Formula, Space group, System, Functional, Remark, Result
(010)-oriented CaRhZn surface, Pnma, 4.4 Å thick, r²SCAN, -, surface energy σ 0.91 J/m²
CaY2ZrP4, P2/m, "Ti_Y (site 2 of 2), substitution level 1/8", AM05, doubtful: it includes the strain energy of another functional's geometry, substitutional energy 0.75 eV
(11-20)-oriented Ga3N2P surface, P3m1, 6.8 Å thick, LDA, doubtful: it includes the strain energy of another functional's geometry, surface energy σ 0.92 J/m²
Al3B4N7, R3m, -, PET-OMat-S (machine-learned potential), -, formation energy from the elements -0.98 eV/atom
TiAg2Al, -, "thin (110)-oriented layer, about 8 Å thick, with tungsten in place of the outermost titanium", WC, doubtful, electronic density of states near the Fermi level (within about 0.2 eV) 0.818 states/eV per atom
(11-20)-oriented BaSrSbI surface, R3m, 7.3 Å thick, PBEsol, -, calculated band-gap energy 0.62 eV
NbPd9Al2, P4/mmm, -, r²SCAN, -, electronic density of states near the Fermi level (within about 0.4 eV) 0.442 states/eV per atom
GaAl3AsP2Bi, Cm, -, HSE06, -, mean P–neighbor distance (4 nearest neighbors) 2.420 angstrom; mean As–neighbor distance (4 nearest neighbors) 2.482 angstrom
(110)-oriented TiAuAl surface, I4mm, 8.3 Å thick, HSE06, -, calculated band-gap energy 0.00 eV
Pb2SnSeTe2, P3m1, "neutral Se_Sn, 24 atoms per supercell", PBEsol, "doubtful: the moment doesn't fit the electron count, so bands are partly filled on this k-mesh", total spin moment per cell 1.275 μ_B; maximum site-projected spin moment 0.344 μ_B
In4Ga2AlP7, Cm, "neutral In_i, 42 atoms per supercell, pure elements as reference", HSE06, doubtful: it includes the strain energy of another functional's geometry, E_f 4.84 eV
(11-20)-oriented ScHf2Zr4 surface, R-3m, 7.9 Å thick, r²SCAN, -, surface energy σ 1.74 J/m²
δ′-SrSiO3, P21/c, "Se substituting for O (site 3 of 6), 1 in 24", vdW-DF-cx, doubtful: it includes the strain energy of another functional's geometry, substitutional energy 5.43 eV
Zr4GeSi, P4/mcc, -, PET-OMat-S (machine-learned potential), -, compression modulus 121 GPa
Ag3BiTe4, C2/m, "neutral Ag_Te (next to 5 Ag and 1 Bi), 24 atoms per supercell, pure elements as reference", r2SCAN+SOC, doubtful: it includes the strain energy of another functional's geometry, E_f 1.04 eV
LaY2RhPd2Sn3, Amm2, -, PBEsol, -, formation energy from the elements -0.97 eV/atom
Sn3Ge2SiN8, Cm, "neutral V_N (site 6 of 6), 28 atoms per supercell, pure elements as reference", r²SCAN, -, E_f 1.78 eV
ScBr3, R-3, "free-standing 2D crystal, 3-layer stack", rVV10, -, cleavage energy Ecl 0.26 J/m²
omega-Ti, -, "La_Ti (14-fold site), 2.78% La-doped", r²SCAN, -, a-axis length 4.599 angstrom; length of lattice vector c 2.850 angstrom; avg. dopant–NN distance (14 neighbors) 3.074 angstrom; change in average atomic volume 2.314 %
IrIn3, Pnma, "(110) surface, 13.9 Å film", PBEsol, -, surface energy σ 0.96 J/m²
Mn2IrCo2NiGa2, P-4m2, -, PBEsol+DMFT, -, largest lasting magnetic moment of any d shell in the paramagnetic regime 3.505 μ_B; highest instantaneous on-site magnetic moment of the d electrons 3.676 μ_B
Mg3RhCu2, P-3m1, -, r2SCAN+D3(BJ)-ATM, -, electronic density of states near the Fermi level (within about 0.4 eV) 0.393 states/eV per atom
(11-20)-oriented RhAl3S6 surface, R-3, 9.0 Å thick, HISS, -, conduction band minimum below the vacuum level 5.54 eV
B2 PdCu, Pm-3m, "Ge_Cu, substitution level 1/16", r²SCAN, -, a-axis length 2.983 angstrom; avg. dopant–NN distance (8 neighbors) 2.541 angstrom; change in average atomic volume 0.363 %